When Ag<sub>2</sub>Cl<sub>10</sub>Cs<sub>7</sub> in I-4m2 is calculated with r2SCAN+rVV10 (remark: the magnetic order is undecided), the net spin moment is 0.0 μB/atom. When AuSiTh in P-6m2 is calculated with r²SCAN, the net spin moment is 0.0 μB/atom. When Pb2MnTeO6 in R3 is calculated with r2SCAN+U, the net spin moment is 0.0 μB/atom. When CrS in P4<sub>2</sub>/mmc is calculated with GGA-PBE, the net spin moment is 0.0 μB/atom. We ran r²SCAN on Ac3Bi2Sb in P-3m1 and found that its net spin moment is 0.0 μB/atom. When KRhSnBr6 in R3 is calculated with vdW-DF-cx, the net spin moment is 0.0 μB/atom. When NaCuRu2O6 in C2/m is calculated with r2SCAN+rVV10, the net spin moment is 0.0 μB/atom. When CaMn<sub>2</sub>N<sub>4</sub>P in I-42m is calculated with r²SCAN, the net spin moment is 0.0 μB/atom. When WC-type CrC in P-6m2 is calculated with r²SCAN, the net spin moment is 0.0 μB/atom. We ran GGA-PBE on Mg<sub>2</sub>ScSi<sub>2</sub> in P4/mbm and found that its net spin moment is 0.0 μB/atom. We ran r²SCAN on SrPtGa in Pnma and found that its net spin moment is 0.0 μB/atom. We ran GGA-PBE on AlO<sub>4</sub>Sb in Cmmm and found that its net spin moment is 0.0 μB/atom. We ran HSE on LuAlF6 in Fm-3m and found that its net spin moment is 0.0 μB/atom. When AgCsTe in Cmcm is calculated with r²SCAN, the net spin moment is 0.0 μB/atom. When B<sub>3</sub>La<sub>4</sub>N<sub>6</sub> in C2/m is calculated with r2SCANh, the net spin moment is 0.0 μB/atom. When KLaS<sub>2</sub> in R-3m is calculated with r²SCAN, the net spin moment is 0.0 μB/atom. When CoFe<sub>2</sub>O<sub>6</sub>Tc in R32 is calculated with r2SCAN+U, the net spin moment is 0.0 μB/atom. We ran r²SCAN on Be<sub>4</sub>HfNi<sub>4</sub> in P4<sub>2</sub>/nmc and found that its net spin moment is 0.0 μB/atom. When Co<sub>5</sub>FePt<sub>2</sub> in P4/mmm is calculated with r²SCAN, the net spin moment is 1.7 μB/atom. When AuInY<sub>2</sub> in P4/mmm is calculated with GGA-PBE, the net spin moment is 0.0 μB/atom. When roaldite (Fe<sub>4</sub>N) is calculated with r²SCAN, the net spin moment is 2.2 μB/atom. In experiments on it, the saturation moment per atom is 1.78 μB (0 K, absolute saturation). When Br<sub>6</sub>Na<sub>2</sub>Pt in P-31m is calculated with r2SCAN+rVV10, the net spin moment is 0.0 μB/atom. We ran r2SCAN+rVV10 on NiSeS in Pca21 and found that its net spin moment is 0.0 μB/atom. We ran r2SCAN+rVV10 on TcO3F in P21/c and found that its net spin moment is 0.0 μB/atom. We ran GGA-PBE on N<sub>2</sub>O<sub>2</sub>Si<sub>2</sub>Sr in P2<sub>1</sub> and found that its net spin moment is 0.0 μB/atom. When Cu2FeVO4 in C2/m is calculated with r2SCAN+U, the net spin moment is 0.0 μB/atom. When Fe<sub>4</sub>Ni in R-3m is calculated with r²SCAN, the net spin moment is 2.4 μB/atom. In the lab, Fe0.8Ni0.2 (alloy) shows a saturation moment per atom of 2.22 μB. When RbHg2 in Imma is calculated with r²SCAN, the net spin moment is 0.0 μB/atom. We ran r2SCAN+U on FeLaO<sub>3</sub> in I4/mcm and found that its net spin moment is 0.0 μB/atom. In experiments on FeLaO3 (orthorhombic perovskite, Pnma), the saturation moment per atom is 0.0088 μB (single crystal, in a saturating field, weak ferromagnetic moment of canted antiferromagnet, bulk). We ran HSEsol on H<sub>3</sub>La<sub>2</sub>N in P4<sub>2</sub>/mcm and found that its net spin moment is 0.0 μB/atom. When BrN<sub>3</sub>Sr in P2<sub>1</sub>/m is calculated with HSE, the net spin moment is 0.0 μB/atom. We ran r²SCAN on N<sub>3</sub>UV in Pnma and found that its net spin moment is 0.4 μB/atom.